First-principles data

r2SCAN+rVV10 on rescaled r2SCAN geometries run on TiSi2 (Cmcm, #63), B trapped at a vacancy of Ti, B next to 3 Si and 3 Ti, host Si displaced off the lattice sites, including the vacancy's formation, B taken from B2H6 with release of H2, removed Ti referred to the pure element (remark: not checked against measurements) finished: solution energy without ZPE correction = 4.52 eV, energy of solution corrected for zero-point vibrations using r2SCAN frequencies = 4.17 eV
DFT-r2SCAN run on RuTi (Pm-3m, #221), Mg replacing Ti (remark: not checked against measurements; may not be converged with the cell's size) finished: dissolution energy of Mg with elemental bulk Mg and Ti as reference states = 1.06 eV
PBEsol on r2SCAN geometries run on Ta4N5 (I4/m), Hf on Ta's site, rich limits set by the pure elements or spontaneous vacancies, ignoring other compounds (remark: not checked against measurements) finished: Hf impurity formation energy in the Ta-rich limit, referenced to bulk Hf = -1.20 eV, Hf impurity formation energy in the N-rich limit, referenced to bulk Hf = -4.03 eV
r2SCAN+rVV10 on r2SCAN geometries run on Au_i in amorphous La2O3, charge +1, Fermi level at mid-gap, mean over cells' lowest sites (remark: not checked against measurements; a learned potential made the glass; the glass settled further in some cells) finished: solution energy relative to bulk Au = 0.90 eV, solution energy relative to a free gold atom = -2.92 eV
DFT-r2SCAN run on IrO2 (P4_2/mnm, #136), Zn replacing Ir (remark: not checked against measurements) finished: dissolution energy of Zn with elemental bulk Zn and Ir as reference states = -0.86 eV
PBEsol on rescaled r2SCAN geometries run on NiSi2 (Fm-3m), interstitial C, most stable site, C next to 3 Si and 1 Ni, C taken from CH4 with release of H2 (remark: not checked against measurements) finished: solution energy without ZPE correction = 4.69 eV, energy of solution corrected for zero-point vibrations using r2SCAN frequencies = 4.16 eV
DFT-r2SCAN run on Mo3Si (Pm-3n), Ta on Si's site (remark: not checked against measurements) finished: dissolution energy of Ta with elemental bulk Ta and Si as reference states = 2.00 eV
RPBE on r2SCAN geometries run on NbC (Fm-3m, #225), Sn in an interstitial position (remark: not checked against measurements; the ideal crystal is unstable in this method; it pushes an atom of C off its site) finished: solution energy of Sn relative to bulk Sn = 11.02 eV
DFT-r2SCAN run on RuSi (Pm-3m, #221), Pt replacing Ru (remark: not checked against measurements; may not be converged with the cell's size) finished: dissolution energy of Pt with elemental bulk Pt and Ru as reference states = 1.49 eV
RPBE on r2SCAN geometries run on Re (P6_3/mmc, #194), Au on a lattice site (remark: not checked against measurements) finished: solution energy of Au relative to bulk Au = 0.94 eV
RPBE on r2SCAN geometries run on MoN (Pnma, #62), vanadium in an interstitial position (remark: not checked against measurements; the perfect host can distort, which makes this less sure) finished: solution energy of V relative to bulk V = 4.60 eV
PBEsol on r2SCAN geometries run on Co_i in amorphous GeS2, charge 0, mean over cells' lowest sites (remark: not checked against measurements; a learned potential made the glass; the guest binds to a flaw of the glass in some cells; this method may prefer other sites) finished: solution energy relative to bulk Co = -0.03 eV, solution energy relative to a free cobalt atom = -5.85 eV
DD-PBE0 on r2SCAN geometries run on Ti_i in amorphous HfO2, charge +3, Fermi level at mid-gap, mean over cells' lowest sites (remark: not checked against measurements; a learned potential made the glass; the glass settled further in some cells) finished: solution energy relative to a free titanium atom = -7.58 eV
RPBE on r2SCAN geometries run on TaSi2 (P6_222, #180), Cd replacing Ta, rich limits set by the pure elements or spontaneous vacancies, ignoring other compounds (remark: not checked against measurements) finished: Cd impurity formation energy in the Ta-rich limit, referenced to bulk Cd = 4.42 eV, Cd impurity formation energy in the Si-rich limit, referenced to bulk Cd = 3.08 eV
PBEsol on r2SCAN geometries run on RuAl (Pm-3m, #221), Be replacing Al (remark: not checked against measurements) finished: dissolution energy of Be with elemental bulk Be and Al as reference states = 1.37 eV
RPBE on rescaled r2SCAN geometries run on Ta2AlC (P6_3/mmc, #194), F trapped at a vacancy of C, F next to 3 Ta and 3 Al, including the vacancy's formation, F taken from HF with release of H2, removed C referred to the pure element (remark: not checked against measurements; a site further from the vacancy may bind it more) finished: solution energy without ZPE correction = 3.86 eV, energy of solution corrected for zero-point vibrations using r2SCAN frequencies = 3.82 eV